Si0.375Ge0.625/Ge on Si0.25Ge0.75(110) was studied in HSE06+SOC, where its CBO (Ge − Si<sub>0.375</sub>Ge<sub>0.625</sub>) equals 0.031 eV, its VBO (Si<sub>0.375</sub>Ge<sub>0.625</sub> − Ge) equals -0.347 eV, its calculated bandgap of Si<sub>0.375</sub>Ge<sub>0.625</sub> equals 0.962 eV and its calculated bandgap of Ge equals 0.646 eV.
When the interface of Ge with GaAs is measured, the conduction band offset is 0.27 eV (in size). the GaAs/Ge heterojunction, coherently strained to (110)-oriented GaAs was studied in HSE06+SOC (remark: this method failed a lab check: barrier for electrons), where its CBO (Ge − GaAs) equals -0.011 eV.
Al0.4375Ga0.5625As/In0.625Ga0.375P on GaAs(001) was studied in HSE06+SOC, where its CBO (In<sub>0.625</sub>Ga<sub>0.375</sub>P − Al<sub>0.4375</sub>Ga<sub>0.5625</sub>As) equals -0.346 eV, its VBO (Al<sub>0.4375</sub>Ga<sub>0.5625</sub>As − In<sub>0.625</sub>Ga<sub>0.375</sub>P) equals 0.175 eV, its calculated bandgap of Al<sub>0.4375</sub>Ga<sub>0.5625</sub>As equals 1.916 eV and its calculated bandgap of In<sub>0.625</sub>Ga<sub>0.375</sub>P equals 1.745 eV.
Within HSE06+SOC, the ZnCdS (Zn fraction 0.8125)/ZnS heterojunction, coherently strained to (110)-oriented Zn<sub>0.8125</sub>Cd<sub>0.1875</sub>S is found to have a CBO (ZnS − Zn<sub>0.8125</sub>Cd<sub>0.1875</sub>S) of 0.180 eV, a VBO (Zn<sub>0.8125</sub>Cd<sub>0.1875</sub>S − ZnS) of -0.038 eV, a calculated bandgap of Zn<sub>0.8125</sub>Cd<sub>0.1875</sub>S of 3.035 eV and a calculated bandgap of ZnS of 3.177 eV.
Within a dielectric-dependent hybrid+SOC, the LaInO<sub>3</sub>/LaYO<sub>3</sub> heterojunction, coherently strained to (001)-oriented LaYO<sub>3</sub> (remark: this method failed a lab check: barrier for electrons) is found to have a CBO (LaYO<sub>3</sub> − LaInO<sub>3</sub>) of 2.100 eV.
Within HSE06+SOC, the In<sub>0.25</sub>Ga<sub>0.75</sub>As<sub>0.125</sub>Sb<sub>0.875</sub>/GaSb heterojunction, coherently strained to (001)-oriented GaSb is found to have a CBO (GaSb − In<sub>0.25</sub>Ga<sub>0.75</sub>As<sub>0.125</sub>Sb<sub>0.875</sub>) of 0.225 eV, a VBO (In<sub>0.25</sub>Ga<sub>0.75</sub>As<sub>0.125</sub>Sb<sub>0.875</sub> − GaSb) of 0.003 eV, a calculated bandgap of In<sub>0.25</sub>Ga<sub>0.75</sub>As<sub>0.125</sub>Sb<sub>0.875</sub> of 0.361 eV and a calculated bandgap of GaSb of 0.589 eV.
Within HSE06+SOC, the In<sub>0.8125</sub>Al<sub>0.1875</sub>As<sub>0.75</sub>P<sub>0.25</sub>/InGaP (In fraction 0.8125) heterojunction, coherently strained to (001)-oriented InP is found to have a CBO (In<sub>0.8125</sub>Ga<sub>0.1875</sub>P − In<sub>0.8125</sub>Al<sub>0.1875</sub>As<sub>0.75</sub>P<sub>0.25</sub>) of 0.154 eV, a VBO (In<sub>0.8125</sub>Al<sub>0.1875</sub>As<sub>0.75</sub>P<sub>0.25</sub> − In<sub>0.8125</sub>Ga<sub>0.1875</sub>P) of 0.228 eV, a calculated bandgap of In<sub>0.8125</sub>Al<sub>0.1875</sub>As<sub>0.75</sub>P<sub>0.25</sub> of 0.986 eV and a calculated bandgap of In<sub>0.8125</sub>Ga<sub>0.1875</sub>P of 1.368 eV.
the PbHf<sub>0.25</sub>Ti<sub>0.75</sub>O<sub>3</sub>/BaTiO<sub>3</sub> heterojunction, coherently strained to (001)-oriented BaTiO<sub>3</sub> was studied in a dielectric-dependent hybrid+SOC (remark: this method failed a lab check: barrier for electrons), where its CBO (BaTiO<sub>3</sub> − PbHf<sub>0.25</sub>Ti<sub>0.75</sub>O<sub>3</sub>) equals -0.024 eV.
the InGaSb (In fraction 0.4375)/AlGaSb (Al fraction 0.9375) heterojunction, coherently strained to (110)-oriented Al<sub>0.75</sub>Ga<sub>0.25</sub>Sb was studied in HSE06+SOC, where its CBO (Al<sub>0.9375</sub>Ga<sub>0.0625</sub>Sb − In<sub>0.4375</sub>Ga<sub>0.5625</sub>Sb) equals 0.576 eV, its VBO (In<sub>0.4375</sub>Ga<sub>0.5625</sub>Sb − Al<sub>0.9375</sub>Ga<sub>0.0625</sub>Sb) equals 0.614 eV and its calculated bandgap of Al<sub>0.9375</sub>Ga<sub>0.0625</sub>Sb equals 1.482 eV.
the Al<sub>0.3125</sub>Ga<sub>0.6875</sub>As<sub>0.75</sub>P<sub>0.25</sub>/GaAs heterojunction, coherently strained to (001)-oriented GaAs was studied in HSE06+SOC, where its CBO (GaAs − Al<sub>0.3125</sub>Ga<sub>0.6875</sub>As<sub>0.75</sub>P<sub>0.25</sub>) equals -0.323 eV, its VBO (Al<sub>0.3125</sub>Ga<sub>0.6875</sub>As<sub>0.75</sub>P<sub>0.25</sub> − GaAs) equals -0.253 eV, its calculated bandgap of Al<sub>0.3125</sub>Ga<sub>0.6875</sub>As<sub>0.75</sub>P<sub>0.25</sub> equals 1.880 eV and its calculated bandgap of GaAs equals 1.304 eV.
Within HSE06+SOC, the AlAsP (P fraction 0.125)/In<sub>0.3125</sub>Al<sub>0.625</sub>Ga<sub>0.0625</sub>As heterojunction, coherently strained to (110)-oriented In<sub>0.6875</sub>Al<sub>0.3125</sub>P is found to have a CBO (In<sub>0.3125</sub>Al<sub>0.625</sub>Ga<sub>0.0625</sub>As − AlAs<sub>0.875</sub>P<sub>0.125</sub>) of 0.138 eV, a VBO (AlAs<sub>0.875</sub>P<sub>0.125</sub> − In<sub>0.3125</sub>Al<sub>0.625</sub>Ga<sub>0.0625</sub>As) of -0.246 eV, a calculated bandgap of AlAs<sub>0.875</sub>P<sub>0.125</sub> of 1.902 eV and a calculated bandgap of In<sub>0.3125</sub>Al<sub>0.625</sub>Ga<sub>0.0625</sub>As of 1.794 eV.
the InGaP (In fraction 0.3125)/GaAsSb (Sb fraction 0.1875) heterojunction, coherently strained to (001)-oriented GaAs was studied in HSE06+SOC, where its CBO (GaAs<sub>0.8125</sub>Sb<sub>0.1875</sub> − In<sub>0.3125</sub>Ga<sub>0.6875</sub>P) equals -0.271 eV, its VBO (In<sub>0.3125</sub>Ga<sub>0.6875</sub>P − GaAs<sub>0.8125</sub>Sb<sub>0.1875</sub>) equals -0.700 eV, its calculated bandgap of In<sub>0.3125</sub>Ga<sub>0.6875</sub>P equals 1.960 eV and its calculated bandgap of GaAs<sub>0.8125</sub>Sb<sub>0.1875</sub> equals 0.989 eV.